Compound; Symmetry; System; experiment; Functional; Elastic Debye temperature θD [K]
Si6Ge5Sn; Cm; -; -; PET-OMAD-S (machine-learned potential); 369.4
GaBAs2; P-4m2; -; -; PBE; 438.4
hexagonal diamond silicon; -; -; Si (Fd-3m): Debye temperature = 630 K (approximate value); PBE; 626.0
Ge2SSe; R-3m; -; -; rev-vdW-DF2; 362.9
SiGe; P3m1; -; -; PBEsol; 439.9
Ge11Si; Cm; -; -; PET-OMAD-S (machine-learned potential); 330.5
hafnium germanate (HfGeO4); P-42_1m; -; -; PBEsol; 567.3
MgZn2O3; P3m1; -; -; PBEsol; 437.9
HgBe2SeTe2; I-4m2; -; -; PBE; 238.5
YTlO3; R32; -; -; PBE; 305.6
In4B4As3Sb5; Pmm2; -; -; PET-OMat-S (machine-learned potential); 206.9
Sc3GaN4; Pmmm; at the lattice parameters of Sc3InN4; -; PBEsol; 705.3
AsN; Cmc21; -; -; LDA; 398.7
Ga5AlN6; Cm; -; -; PET-OMAD-S (machine-learned potential); 631.5
InAlSb2; R3m; -; -; PBE; 228.0
niobium carbide (NbC); P6_3/mmc; -; NbC (Fm-3m): Debye temperature = 761 K (calorimetric, per gram-atom basis, average or preferred value, low-temperature heat capacity); PBEsol; 660.8